{"formula": "hexagonal MoP (30-31) surface", "sg": "P-6m2, No. 187", "xc": "r²SCAN", "surface energy σ [J m-2]": 2.29}
{"formula": "tetragonal Fe3Ni2 (103) surface", "sg": "P4/mmm, No. 123", "xc": "r²SCAN", "surface energy σ [J m-2]": 2.52}
{"formula": "triclinic Sr8Cr7O28(SO4)", "sg": "P1, No. 1", "case": "(111) surface plane, no spin", "xc": "r²SCAN", "surface energy σ [J m-2]": 0.37}
{"formula": "tetragonal Hf5Se4 (120) surface", "sg": "I4/m, No. 87", "xc": "r²SCAN", "surface energy σ [J m-2]": 0.85}